First-principles data

Formula	Case	Theory	Remark	Result
I4/mcm Nb5Ge3(110) on P63mc MgTe(11-20)	-	r²SCAN+rVV10	-	shortest distance across the interface 2.62 angstrom; interface dipole Δ -0.38 eV
Sn(100) on CaTiO3(001) (orthorhombic perovskite structure)	-	r²SCAN+rVV10	this method failed a lab check: a work of adhesion's change between two substrates	work of separation (WoS) 0.62 J/m2; work of adhesion (capped at twice the metal surface energy) 0.62 J/m2; contact angle (CA) 88 degrees
amorphous Al2Sn2O7 on GaN	-	r2SCAN	a learned potential made the glass	insulator density 4.814 g cm⁻³; electronic contribution to the insulator's dielectric constant 3.376
Bi substituting for Ge or Si at the SiO₂/Si₀.₅Ge₀.₅(001) interface	impurity sheet density 0.81×10¹⁴ cm⁻²	r2SCAN	an idealized interface; this method failed its lab check	ΔE_seg (Si₀.₅Ge₀.₅ bulk → interface) 0.05 eV
4H-SiC covered by Ti₀.₇Ca₀.₃O₁.₇	-	dielectric-dependent PBE0	a learned potential made the glass	calculated dielectric film band gap (E_g) 5.103 eV
LaSc₀.₅Ga₀.₅O₃/potassium niobate heterojunction on SrSnO₃(001)	-	a dielectric-dependent hybrid+SOC	this method failed a lab check: barrier for electrons	conduction-band edge of KNbO3 above that of LaSc0.5Ga0.5O3 -3.415 eV
HfSiS(001) [P4/nmm]/Rb₂PtC₂(10-10) [P-3m1]	-	r²SCAN+rVV10	this method failed a lab check: work of separation	work of interfacial separation 0.42 J/m2
chromium(100) [Im-3m]/barium antimonate (11-20) [P-31m]	-	r²SCAN+rVV10	this method failed a lab check: work of separation	work of interfacial separation 3.07 J/m2
magnesium sulfide/ZnTe₀.₃₇₅S₀.₆₂₅ heterojunction on GaAs(110)	-	HSE06+SOC	-	conduction-band edge of ZnTe0.375S0.625 above that of MgS -0.537 eV; valence-band edge of MgS above that of ZnTe0.375S0.625 -2.008 eV; calculated band gap E_g of MgS 4.532 eV; calculated band gap E_g of ZnTe0.375S0.625 1.987 eV
magnesium scandium sulfide (100) [Fd-3m]/yttrium tantalate (001) [P2/c]	-	r²SCAN+rVV10 with HSE06 band edges	-	valence-band edge of MgSc₂S₄ above that of YTaO₄ 2.55 eV; conduction-band edge of MgSc₂S₄ above that of YTaO₄ -0.47 eV
Ia-3 Dy2O3(110) on Pnma ScAlO3(001)	-	r²SCAN+rVV10 with HSE06 band edges	4f levels left out	valence-band edge of Dy₂O₃ above that of ScAlO₃ 0.12 eV; conduction-band edge of Dy₂O₃ above that of ScAlO₃ -0.92 eV
indium monoselenide monolayer on an osmium(0001) electrode	-	r²SCAN+rVV10	the sheet didn't stay whole	unrelaxed work of separation W_sep 2.464 J/m2; interlayer spacing at the contact 2.295 angstrom; contact work function 5.523 eV; vacuum level (VL) shift due to the added sheet -0.249 eV
titanium trialuminide (112) [I4/mmm]/Nb₅Te₄(110) [I4/m]	-	r²SCAN+rVV10	-	work of interfacial separation 1.49 J/m2; shortest distance across the interface 2.65 angstrom; contact potential difference Φ(TiAl₃) − Φ(Nb₅Te₄) 0.36 eV
SrZn₂P₂(10-11) [P-3m1]/gallium nitride (10-10) [P6₃mc]	-	r²SCAN+rVV10	-	work of interfacial separation 1.12 J/m2; shortest distance across the interface 1.96 angstrom; interface dipole Δ -0.85 eV
largely disordered CaNi on top of alumina, with 7 interfacial O atoms per nm²	-	r2SCAN	a learned potential made the glass	workfunction of the detached gate metal 2.801 eV
aluminum fluoride (0001) [R-3c]/barium metasilicate (001) [P2₁2₁2₁]	-	r²SCAN+rVV10	-	work of interfacial separation 0.93 J/m2; shortest distance across the interface 1.73 angstrom; interface dipole Δ 2.34 eV